DFT results

According to r2SCAN+rVV10, VSbO₄ (vanadium antimonate) (space group No. 9) has a formation energy per atom of -2.1 eV atom⁻¹. At the DFT (r2SCAN) level, C15 HfZn₂ (space group No. 227) shows a volumetric mass density of 10.62 g/cm³, a decomposition energy ΔE_d (compound minus competing phases) of -45 meV/atom, an atomisation energy per atom of 3.39 eV atom⁻¹ and a DOS at E_F of 0.45 per eV per atom. At the hybrid DFT (HSE06) level, SrPbO2 (space group R-3m) shows a calculated smallest valence-to-conduction band separation at the same k-point of 2.56 eV. According to linear response in PBEsol, LaCoSi₂ (space group No. 63) has an EPC constant λ of 0.53. According to r2SCAN, of the electrons alone, at long wavelengths, Li₂SO₄ (lithium sulfate) (space group No. 87) has a birefringence δ of 0.016 and a refractive index of 1.400. When Li2SO4 (P21/c) is measured, the size of the birefringence is 0.01 (at 589 nm). When Li2SO4 (phase not stated) is measured, the refractive index is 1.465 (single value listed). According to DFT (r2SCAN), SrIr₂As₂ (space group No. 154) (temperature: 300, grain: 50) has a lattice thermal conductivity along the most conductive direction at room temperature (BTE, r2SCAN) of 4.00 W/(m K), a mean κ_lat at room temperature with no phonon–isotope scattering (r2SCAN phonon BTE) of 2.79 W/(m K), a four-phonon contribution to the total scattering rate of heat-carrying phonons at room temperature (BTE, r2SCAN) of 4 %, a phonon mean free path at 50% cumulative lattice thermal conductivity at room temperature (BTE, r2SCAN) of 50.6 nm, a κ_L along a at room temperature (BTE, r2SCAN) of 2.18 W/(m K) and a lattice thermal conductivity along the b axis at room temperature (BTE, r2SCAN) of 2.18 W/(m K). According to DFT (r2SCAN), Pr₂O₂Se (praseodymium oxyselenide) (space group No. 38) has a formation energy per atom of -3.2 eV atom⁻¹. At the DFT (PBEsol) level, MoBeB (space group No. 187) shows a resistivity of a square wire of width 8 nm at room temperature of 14.9 μΩ cm. According to DFT (r2SCAN), Ca₂RhH₆ (space group No. 164) has a mean atomic volume of 10 Å^3/atom. At the the Bethe-Salpeter equation (on r2SCAN's bands) level, TiGeO₄ (space group No. 82) shows a Bethe-Salpeter binding energy E_b of the first singlet exciton of 2.502 eV, an energy spacing from the lowest singlet exciton (S_1) to the first nondark one of 0.000 meV and an exciton singlet–triplet splitting of 193.2 meV. At the DFT (r2SCAN) level, YRhGeH (space group No. 129) shows a volumetric mass density of 7.34 g/cm³, a decomposition energy ΔE_d (compound minus competing phases) of -20 meV/atom, an atomisation energy per atom of 4.86 eV atom⁻¹ and a DOS at E_F of 0.36 per eV per atom. According to DFT (r2SCAN), ordered VGa₀.₅Al₂.₅ (space group No. 115) has a volumetric mass density of 4.43 g/cm³, a decomposition energy ΔE_d (compound minus competing phases) of 0 meV/atom, an atomisation energy per atom of 4.09 eV atom⁻¹ and a DOS at E_F of 0.18 per eV per atom. According to G0W0 with spin-orbit coupling, NaSrSb (space group No. 189) has a calculated band gap of 1.8 eV. At the DFT (r2SCAN) level, Ca₂ScNbO₆ (space group No. 12) shows an ion-clamped dielectric constant of 4.52, a frequency of the softest optical mode at the Brillouin-zone center of 61 cm-1, a maximum zone-center phonon frequency with LO-TO splitting of 812 cm-1 and an average frequency of the IR-active modes of 80 cm-1. According to r2SCAN+rVV10, KCa₂YO₄ (space group No. 8) has a magnetic moment per atom of 0.0 μ_B/atom. At the hybrid DFT (HSE06) level, CaGa₂N₂ (space group No. 187) shows a calculated smallest valence-to-conduction band separation at the same k-point of 2.18 eV, a volumetric mass density of 5.24 g/cm³ and a decomposition energy ΔE_d (compound minus competing phases) of 44 meV/atom.